DFT results

Crystal & Space group & Theory & Curie temperature [K] & Mean field temperature [K] & Curie Weiss temperature [K] & Magnon bandwidth [meV] & Spin wave stiffness [meV Å²] & Exchange stiffness [pJ/m] \\
\hline
VGa$_{2}$ZnO$_{6}$ & No. 15 & r2SCAN+U & 12 & 19 & 19 & 18 & 29 & 0.10 \\